DFT results

interstitial Cl near the interface of HfO2/SiO2 on Si(001) (model 2) (1.7 Å into the amorphous SiO2 from interface 4, the lower (001) face of Si against SiO2, bonded to 1 Si at charge +1, bonded to 1 Hf + 1 Si at charge -1, Fermi level at the VBM of Si, against Cl2 molecules) was studied in DFT-HSE06 (remark: one site in one model; its depth differs with its charge; not checked against measurements), where its defect formation energy in charge state -1 equals 0.19 eV.